bare Mo(110) slab, reaction MoOF4 → MoOF3* + F* at a full inhibitor layer of acetylacetone (enol) (bound by Hacac → C5H7O2* + ½ H2; 3.3 per nm²), less one molecule per cell,, supercell area 1.54 nm², p$_{gas}$ = 10 Pa by transition-state theory on optB88-vdW//r²SCAN+rVV10 (remark: not checked against measurements; an upper limit; its electronic state is in doubt; with estimated vibrations) => decadic logarithm of the reaction probability per incident molecule at 400 °C 0.0
the gas-phase abstraction TaI5 + CH3 → TaI4 + CH3I by transition-state theory with Eckart tunneling on ωB97M-V//ωB97X-D3(BJ) (remark: not checked against measurements; strong spin-orbit coupling is left out) => log10(k$_{∞}$/k$_{coll}$) at 100 °C -4.7, log10(k$_{∞}$/k$_{coll}$) at 200 °C -4.4, log10(k$_{∞}$/k$_{coll}$) at 300 °C -4.2, log10(k$_{∞}$/k$_{coll}$) at 400 °C -4.1
the gas-phase protolysis SiHCl3 + HCl → SiCl4 + H2 by transition-state theory with Eckart tunneling on ωB97M-V//ωB97X-D3(BJ) (remark: this method missed its lab check on rates) => log10(k$_{∞}$/k$_{coll}$) at 100 °C -28.6, log10(k$_{∞}$/k$_{coll}$) at 200 °C -23.4, log10(k$_{∞}$/k$_{coll}$) at 300 °C -20.0, log10(k$_{∞}$/k$_{coll}$) at 400 °C -17.5
reaction of BBr$_{3}$ with N$_{2}$H$_{4}$ to form BBr$_{2}$NHNH$_{2}$ and HBr in the gas phase by transition-state theory with Eckart tunneling on ωB97M-V//ωB97X-D3(BJ) (remark: this method missed its lab check on rates; overstated, as the saddle lies below the reactants) => log10(k$_{∞}$/k$_{coll}$) at 100 °C -2.6, log10(k$_{∞}$/k$_{coll}$) at 200 °C -3.1, log10(k$_{∞}$/k$_{coll}$) at 300 °C -3.4, log10(k$_{∞}$/k$_{coll}$) at 400 °C -3.7
the gas-phase ligand exchange Ir(Me-amd)(CO)2 + BH3 → IrH(CO)2 + BH2N(C(CH3)(NCH3))(CH3), Me-amd: N,N'-dimethylacetamidinate by transition-state theory with Eckart tunneling on ωB97M-V//ωB97X-D3(BJ) (remark: not checked against measurements; in ωB97M-V at 300 °C it's limited by the products' separation, so only an upper bound; overstated, as the saddle lies below the reactants; the pair may be trapped as a complex) => log10(k$_{∞}$/k$_{coll}$) at 100 °C -2.7, log10(k$_{∞}$/k$_{coll}$) at 200 °C -1.6, log10(k$_{∞}$/k$_{coll}$) at 300 °C -1.0, log10(k$_{∞}$/k$_{coll}$) at 400 °C -0.6
the gas-phase protolysis NbI5 + HCOOH → Nb(HCOO)I4 + HI by transition-state theory with Eckart tunneling on ωB97M-V//ωB97X-D3(BJ) (remark: this method missed its lab check on rates; overstated, as the saddle lies below the reactants; another path may be far faster) => log10(k$_{∞}$/k$_{coll}$) at 100 °C -3.6, log10(k$_{∞}$/k$_{coll}$) at 200 °C -3.9, log10(k$_{∞}$/k$_{coll}$) at 300 °C -4.1, log10(k$_{∞}$/k$_{coll}$) at 400 °C -4.2
bare (100) face of TiN, reaction [C4H7O]* + MoCl5 → Cl* + [C4H7O]MoCl4* at a full inhibitor layer of butanal (bound by butanal → C4H7O* + ½ H2; 5.6 per nm²), supercell area 1.78 nm², p$_{gas}$ = 10 Pa by transition-state theory on r²SCAN+rVV10 (remark: not checked against measurements; each molecule is taken to wait as the bound ion; from a constrained structure, not a true saddle; the top may be a constrained point on the way into the layer; with estimated vibrations) => decadic logarithm of the reaction probability per incident molecule at 400 °C -6.6
vapor-phase conversion of MoOCl$_{4}$ and AlH(CH$_{3}$)$_{2}$ into MoH(O)Cl$_{3}$ and Al(CH$_{3}$)$_{2}$Cl by exchange of ligands by transition-state theory with Eckart tunneling on ωB97M-V//ωB97X-D3(BJ) (remark: not checked against measurements; in ωB97M-V at 300 °C it's limited by collisions, so only an upper bound; a lower saddle may exist; overstated, as the saddle lies below the reactants) => log10(k$_{∞}$/k$_{coll}$) at 100 °C 0.0, log10(k$_{∞}$/k$_{coll}$) at 200 °C 0.0, log10(k$_{∞}$/k$_{coll}$) at 300 °C 0.0, log10(k$_{∞}$/k$_{coll}$) at 400 °C 0.0
the gas-phase reaction Ru(C2H5)Cp(CO)2 + Si(OH)(CH3)(OSiH3)2 → Ru(OSi(CH3)(OSiH3)2)Cp(CO)2 + C2H6, second reactant: a molecular model of a silanol beside a methyl; surface modeled: a low-k organosilicate by transition-state theory with Eckart tunneling on ωB97M-V//ωB97X-D3(BJ) (remark: not checked against measurements) => log10(k$_{∞}$/k$_{coll}$) at 100 °C -39.5, log10(k$_{∞}$/k$_{coll}$) at 200 °C -32.8, log10(k$_{∞}$/k$_{coll}$) at 300 °C -28.4, log10(k$_{∞}$/k$_{coll}$) at 400 °C -25.3
bare Co(0001) slab, reaction [C6H5N]H* + MoO2Cl2 → [C6H5N]MoOCl2(OH)* at a full inhibitor layer of aniline (bound by aniline → C6H6N* + ½ H2; 2.0 per nm²), less one molecule per cell,, supercell area 1.47 nm², p$_{gas}$ = 10 Pa by transition-state theory on rev-vdW-DF2//r²SCAN+rVV10 (remark: not checked against measurements; a higher saddle may lie on the way; an upper limit; with estimated vibrations) => decadic logarithm of the reaction probability per incident molecule at 400 °C 0.0
native oxide of tungsten, modeled as amorphous WO$_{3}$ with 4.1 OH per nm², reaction O-H* + Hf(NO3)4 → O-Hf(NO3)3* + HNO3, supercell area 1.46 nm², p$_{gas}$ = 10 Pa by transition-state theory on optB88-vdW//r²SCAN+rVV10 (remark: r2SCAN+rVV10 missed its lab check on sticking probabilities; a higher saddle may lie on the way; an upper limit; no saddle was found; one patch of a glass that a learned potential made; the path is probably at a poor site) => decadic logarithm of the reaction probability per incident molecule at 250 °C 0.0
hydroxylated (-111) surface of monoclinic ZrO$_{2}$, with 4.5 bridging OH groups per nm², reaction OH* + EtOH → OEt* + H2O (EtOH = ethanol), supercell area 1.33 nm², p$_{gas}$ = 10 Pa by transition-state theory on ωB97M-V//r²SCAN+rVV10 (remark: r2SCAN+rVV10 missed its lab check on sticking probabilities; an upper limit; no saddle was found) => decadic logarithm of the reaction probability per incident molecule at 250 °C -0.1
amorphous Si3N4 with 4.3 NH2 and 4.3 NH per nm², reaction RuO4 → RuO4* (in which the surface's Si-N bond parts), 1.16 nm² cell, gas at 10 Pa by transition-state theory on optB88-vdW//r²SCAN+rVV10 (remark: r2SCAN+rVV10 missed its lab check on sticking probabilities; an unconfirmed saddle; its edge-sharing tetrahedra may be unusually reactive; one patch of a glass that a learned potential made; the slab has a lower form; with estimated vibrations) => decadic logarithm of the reaction probability per incident molecule at 250 °C -7.3
amorphous SiO$_{2}$ surface with an OH density of 4.1 nm⁻², reaction O-H* + Ir(acac)3 → O-Ir(acac)2* + Hacac (Ir(acac)3 = tris(acetylacetonato)iridium) at a full inhibitor layer of (dimethylamino)trimethylsilane (bound by SiMe3(NMe2) + H* → SiC3H9* + C2H7N; 2.8 per nm²), supercell area 1.45 nm², p$_{gas}$ = 10 Pa by transition-state theory on rev-vdW-DF2//r²SCAN+rVV10 (remark: not checked against measurements; from a constrained structure, not a true saddle; one patch of a glass that a learned potential made; the slab has a lower form; with estimated vibrations) => decadic logarithm of the reaction probability per incident molecule at 250 °C -50.0
amorphous Al$_{2}$O$_{3}$ surface with an OH density of 7.2 nm⁻², reaction C6H13S* + H2 → HexSH + H* at a full inhibitor layer of hexanethiol (bound by HexSH + OH* → C6H13S* + H2O; 4.5 per nm²), supercell area 1.11 nm², p$_{gas}$ = 10 Pa by transition-state theory on HSE06-D3(BJ)//r²SCAN+rVV10 (remark: r2SCAN+rVV10 missed its lab check on layers' densities and losses; an upper limit; one patch of a glass that a learned potential made; the slab has a lower form) => decadic logarithm of the reaction probability per incident molecule at 250 °C -19.0
bare Cu(111) slab, reaction [C4H9S]* + MoCl5 → Cl* + [C4H9S]MoCl4 at a full inhibitor layer of butanethiol (bound by BuSH → C4H9S* + ½ H2; 6.1 per nm²), less one molecule per cell,, supercell area 1.48 nm², p$_{gas}$ = 10 Pa by transition-state theory on rev-vdW-DF2//r²SCAN+rVV10 (remark: not checked against measurements; each molecule is taken to wait as the bound ion; from a constrained structure, not a true saddle; the top may be a constrained point on the way into the layer; with estimated vibrations) => decadic logarithm of the reaction probability per incident molecule at 400 °C -0.6
Rh(CH$_{2}$CHCH$_{2}$)(CO)$_{2}$ + HCl → RhH(CH$_{2}$CHCH$_{2}$)Cl(CO)$_{2}$ (gas phase, oxidative addition) by transition-state theory with Eckart tunneling on ωB97M-V//ωB97X-D3(BJ) (remark: this method missed its lab check on rates; may be far slower at low pressure) => log10(k$_{∞}$/k$_{coll}$) at 100 °C -12.2, log10(k$_{∞}$/k$_{coll}$) at 200 °C -10.5, log10(k$_{∞}$/k$_{coll}$) at 300 °C -9.3, log10(k$_{∞}$/k$_{coll}$) at 400 °C -8.5
gas-phase protolysis Si(CH3)3(N(CH3)2) + N2H4 → Si(CH3)3(NHNH2) + HN(CH3)2 by transition-state theory with Eckart tunneling on ωB97M-V//ωB97X-D3(BJ) (remark: this method missed its lab check on rates) => log10(k$_{∞}$/k$_{coll}$) at 100 °C -23.7, log10(k$_{∞}$/k$_{coll}$) at 200 °C -20.0, log10(k$_{∞}$/k$_{coll}$) at 300 °C -17.6, log10(k$_{∞}$/k$_{coll}$) at 400 °C -15.8
gas-phase reaction MoOCl4 + cyclo[OSiH2OSiH2OSiH2] → MoO(OSiH2OSiH2OSiH2Cl)Cl3, second reactant: a molecular model of a siloxane ring of three Si; surface modeled: silica by transition-state theory with Eckart tunneling on ωB97M-V//ωB97X-D3(BJ) (remark: not checked against measurements) => log10(k$_{∞}$/k$_{coll}$) at 100 °C -14.8, log10(k$_{∞}$/k$_{coll}$) at 200 °C -12.9, log10(k$_{∞}$/k$_{coll}$) at 300 °C -11.6, log10(k$_{∞}$/k$_{coll}$) at 400 °C -10.6
bare W(110) slab, reaction Mo(PhEt)2 → C16H19Mo* + H* (by C-H scission; Mo(PhEt)2 = bis(ethylbenzene)molybdenum) at a full inhibitor layer of (dimethylamino)trimethylsilane (bound by SiMe3(NMe2) → SiC5H14N* + ½ H2; 2.0 per nm²), supercell area 1.48 nm², p$_{gas}$ = 10 Pa by transition-state theory on r²SCAN+rVV10 (remark: not checked against measurements; a structure isn't fully relaxed; an unconfirmed saddle; other bonds change too; the inhibitors move aside, over an unknown barrier; with estimated vibrations) => decadic logarithm of the reaction probability per incident molecule at 250 °C -8.0
Cu2O(100) with 5.6 bridging OH per nm² (a model of copper's native oxide), reaction O-H* + Zr(NMe2)4 → O-Zr(NMe2)3* + HNMe2 (Zr(NMe2)4 = tetrakis(dimethylamido)zirconium), 1.43 nm² cell, gas at 10 Pa by transition-state theory on r²SCAN+rVV10 (remark: this method missed its lab check on sticking probabilities; a higher saddle may lie on the way; an upper limit; no saddle was found) => decadic logarithm of the reaction probability per incident molecule at 250 °C 0.0
Pt(CH$_{2}$CHCH$_{2}$)$_{2}$ + HI → PtH(CH$_{2}$CHCH$_{2}$)$_{2}$I (gas phase, oxidative addition) by transition-state theory with Eckart tunneling on ωB97M-V//ωB97X-D3(BJ) (remark: this method missed its lab check on rates; may be far slower at low pressure) => log10(k$_{∞}$/k$_{coll}$) at 100 °C -8.1, log10(k$_{∞}$/k$_{coll}$) at 200 °C -7.3, log10(k$_{∞}$/k$_{coll}$) at 300 °C -6.7, log10(k$_{∞}$/k$_{coll}$) at 400 °C -6.2
gas-phase abstraction pathway from NbCl$_{5}$ + CH$_{3}$ to NbCl$_{4}$ + CH$_{3}$Cl by transition-state theory with Eckart tunneling on ωB97M-V//ωB97X-D3(BJ) (remark: not checked against measurements) => log10(k$_{∞}$/k$_{coll}$) at 100 °C -6.5, log10(k$_{∞}$/k$_{coll}$) at 200 °C -5.8, log10(k$_{∞}$/k$_{coll}$) at 300 °C -5.4, log10(k$_{∞}$/k$_{coll}$) at 400 °C -5.1
the gas-phase oxidative addition MoCp2 + NH3 → MoH(NH2)Cp2 by transition-state theory with Eckart tunneling on ωB97M-V//ωB97X-D3(BJ) (remark: this method missed its lab check on rates; needs a change of spin, so may be far slower; may be far slower at low pressure) => base-10 logarithm of the high-pressure-limit probability of reaction per collision on the singlet potential energy surface at 100 °C -16.2, base-10 logarithm of the high-pressure-limit probability of reaction per collision on the singlet potential energy surface at 200 °C -13.9, base-10 logarithm of the high-pressure-limit probability of reaction per collision on the singlet potential energy surface at 300 °C -12.4, base-10 logarithm of the high-pressure-limit probability of reaction per collision on the singlet potential energy surface at 400 °C -11.2